hydroxylated m-HfO₂(1̄11) slab with 2.3 singly coordinated and 2.3 bridge-bonded OH groups per nm² of surface, C atom (in C5H13O2Si; bonded to 3 H and O; one of 2 alike) of the adsorbed product of the step O-H* + Si(nPr)(OMe)3 → O-Si(nPr)(OMe)2* + MeOH, adsorbed at an areal density of 0.76/nm² | PBEsol ΔSCF on r²SCAN+rVV10 geometries (remark: not checked against measurements; the product may have lower forms) | core-level C 1s binding-energy shift (relative to C bonded to 3 H and O in gaseous Si(nPr)(OMe)3, a mean over 3 such atoms) -0.92 eV
α-cristobalite SiO₂(101) surface with 4.9 single silanol groups per nm², C atom (in C10H26MoN3O; bonded to 3 H and N; one of 2 alike) of the adsorbed product of the step O-Mo(NtBu)2(NMe2)* + H2O → O-Mo(NtBu)(NHtBu)(NMe2)(OH)* (earlier: Mo(NtBu)2(NMe2)2 binds at O-H and loses NMe2 as HNMe2), adsorbed at an areal density of 0.61/nm² | HSE06 ΔSCF on r²SCAN+rVV10 geometries (remark: not checked against measurements; the product may have lower forms) | C 1s XPS binding-energy shift relative to C bonded to 3 H and N in gaseous (tBuN)2(Me2N)2Mo 0.42 eV
O(2×2)/Ru(0001) surface with hcp-site O at 1/4 ML coverage, C atom (bonded to 2 H and 2 C; one of 2 alike) of intact adsorbed BuNH2, adsorbed at an areal density of 0.99/nm² | PBEsol ΔSCF on r²SCAN+rVV10 geometries (remark: not checked against measurements; the hole is probably overscreened in this small cell) | core-level C 1s binding-energy shift (relative to C bonded to 2 H and 2 C in gaseous BuNH2, a mean over 2 such atoms, after adding the adsorbate-free surface's work function) -0.43 eV